According to RPBE//rev-vdW-DF2, CH2CH2OH adsorbed on Ru(0001) precovered with 1.3 dmbd per nm² (1.59 nm² cell, dmbd: 2,3-dimethylbutadiene) (remark: the same calculation in rev-vdW-DF2 missed its lab check on clean surfaces; the clean surface's cell may differ in width) has a ΔΔE_ads vs. clean surface (positive = weaker binding) of 0.21 eV.
According to r2SCAN+rVV10//rev-vdW-DF2, SiH2Cl2 adsorbed at Ni/Si-terminated NiSi(111) with 1.9 nm⁻² of pre-adsorbed Me-amd (1.54 nm² cell, Me-amd: N,N'-dimethylacetamidinate) (remark: the same calculation in rev-vdW-DF2 missed its lab check on clean surfaces; an adsorbed state may be short-lived; the search may have missed a lower arrangement of the layer; the clean surface's cell may differ in width) has a ΔΔE_ads vs. clean surface (positive = weaker binding) of -0.12 eV.
According to r2SCAN+rVV10//rev-vdW-DF2, OH/Rh(211) with 1.7 acac nm⁻² preadsorbed (1.78 nm² cell, acac: acetylacetonate) (remark: the same calculation in rev-vdW-DF2 missed its lab check on clean surfaces; the slab's lower magnetic state isn't used; the clean surface's cell may differ in width) has a ΔΔE_ads vs. clean surface (positive = weaker binding) of 0.02 eV.
At the r2SCAN+rVV10//rev-vdW-DF2 level, MoH2Cp2 adsorbed on Mo(110) precovered with 1.1 (Cp) per nm² (1.75 nm² cell) (remark: the same calculation in rev-vdW-DF2 missed its lab check on clean surfaces; an adsorbate's ring lies on the surface, and has nearly left its metal; it may split as it lands; an adsorbed state may be short-lived) shows a ΔΔE_ads vs. clean surface (positive = weaker binding) of 0.31 eV.